First-principles data

crystal, system, functional, remark, electron barrier [eV], hole barrier [eV]
trigonal GaAsO4(0001) with a MAX-phase Zr2InN(0001) overlayer, -, r2SCAN+rVV10 with HSE06 band edges, this method failed a lab check: a barrier's change between two metals on one substrate, 0.65, 4.66
Pt substituting for Ti at the C54-TiSi2(010)/Si(001) interface, 1.35×10¹⁴ per cm², hybrid DFT (HSE06), another sort of site lies lower; an idealized interface; the same calculation in r2SCAN failed its lab check, 0.44, 0.71
NbO/6H-SiC(0001), -, r2SCAN with HSE06 band edges, this method failed its lab check, 0.75, 2.16
amorphous Zr0.6Si0.4O2 on monolayer WS2, -, r2SCAN with hybrid band edges, a learned potential made the glass; this method failed its lab check, 1.64, 2.997
Cmcm TaB(010) on R3m BaTiO3(11-20), -, r2SCAN+rVV10 with HSE06 band edges, this method failed a lab check: a barrier's change between two metals on one substrate, 0.30, 3.36
"Ru2Si/Si(110), with segregated P", -, r2SCAN with HSE06 band edges, this method failed its lab check, 0.49, 0.63
tetragonal AlInAs2(100) [zincblende (110)] with an orthorhombic Cu2GeTe3(010) overlayer, -, r2SCAN+rVV10 with HSE06 band edges, this method failed a lab check: a barrier's change between two metals on one substrate, 0.98, 0.42
β-YSF(0001) with a cubic AuZn(111) overlayer, -, r2SCAN+rVV10 with HSE06 band edges, this method failed a lab check: a barrier's change between two metals on one substrate, 0.61, 2.93
Hf2Si/AlGaN2(10-10), -, r2SCAN with HSE06 band edges, this method failed its lab check, 1.40, 2.79
tetragonal CuGaSe2(110) with an α-Pt2Si(112) overlayer, -, r2SCAN+rVV10 with HSE06 band edges, this method failed a lab check: a barrier's change between two metals on one substrate, 0.47, 0.89
WC/Si(111), -, r2SCAN with HSE06 band edges, this method failed its lab check, 0.75, 0.37
I4/mmm MoSi2(001) on P42/mcm AgTaF6(001), -, r2SCAN+rVV10 with HSE06 band edges, this method failed a lab check: a barrier's change between two metals on one substrate, 1.37, 3.83
Cu on F-terminated diamond(110), -, r2SCAN with HSE06 band edges, this method failed its lab check, 0.90, 4.40
double perovskite Ca3WO6(10-1) with a cubic LuPd(110) overlayer, -, r2SCAN+rVV10 with HSE06 band edges, this method failed a lab check: a barrier's change between two metals on one substrate, 0.52, 4.10
substitutional Si on the Ga site at the Pt(110)/β-Ga2O3(100) interface, 1.89×10¹⁴ per cm², hybrid DFT (HSE06), a lone dopant may differ; an idealized interface; the same calculation in r2SCAN failed its lab check on Si and Ge, 0.50, 3.69
Cmcm Zr3AlN(021) on Pnma Zr3N4(100), -, r2SCAN+rVV10 with HSE06 band edges, this method failed a lab check: a barrier's change between two metals on one substrate, 0.09, 1.86